r²SCAN predicts that ZnAl2Se4 in I-42m (+1% equibiaxial strain in (110)) has a lowest optical phonon at the zone centre (negative if imaginary) of 91.92 cm⁻¹.
HSE06 gives Ca6TiS8 in Fm-3m a lowest optical phonon at the zone centre (negative if imaginary) of 106.7 cm⁻¹.
PBEsol gives KAgCl2 in P-4m2 a lowest optical phonon at the zone centre (negative if imaginary) of 24.04 cm⁻¹.
rVV10 gives PbBrI in R-3m (+1% equibiaxial strain in (0001)) a lowest optical phonon at the zone centre (negative if imaginary) of 19.04 cm⁻¹.
PET-OMat-S (machine-learned potential) predicts that Ta5Al in Cmmm has a lowest optical phonon at the zone centre (negative if imaginary) of 67.77 cm⁻¹.
PBEsol gives FePdCu2 in P4mm a lowest optical phonon at the zone centre (negative if imaginary) of 122.6 cm⁻¹.
r²SCAN predicts that Ag2ZnGeTe4 in I-42m has a lowest optical phonon at the zone centre (negative if imaginary) of 33.71 cm⁻¹.
r²SCAN predicts that NiPtF6 in R-3 (+0.75% equibiaxial strain in (10-10)) has a lowest optical phonon at the zone centre (negative if imaginary) of 153.3 cm⁻¹.